Calculated properties

Within PBE+D3(BJ), monoclinic Cl2 F2 K3 Rb1 [Pm] (remark: doubtful: the cell and its end members may not have kept one structure) is found to have an energy of mixing from Rb2FCl and K2FCl in the Pma2 structure of -9.660 meV/atom. Within r²SCAN, monoclinic Cl2 F2 K1 Rb3 [Pm] (remark: doubtful: it includes the strain energy of another functional's geometry) is found to have an energy of mixing from Rb2FCl and K2FCl in the Pma2 structure of 11.25 meV/atom.